Crystal & Case & Functional & Remark & Initial-state Ga 1s binding-energy shift (relative to its element's mean in the defect-free film) [eV] & Initial-state Ga 1s binding-energy shift (relative to the same atom without the defect) [eV] \\
\hline
amorphous phase of InGaZnO$_4$ (3 K/ps quench) & Ga atom (bonded to 4 O; 1.95 Å from the defect) at an O vacancy (charge +2; the missing O was bonded to 2 Ga and 1 Zn; nearest metals Ga at 1.9 Å, Ga at 2.0 Å, Zn at 2.7 Å, Zn at 2.8 Å and Zn at 3.2 Å) & r2SCAN & not checked against measurements; a learned potential made the glass; without the cell's charged background, about 0.2 eV higher per unit of positive charge; with the core hole its sign may differ & 0.41 & 0.25 \\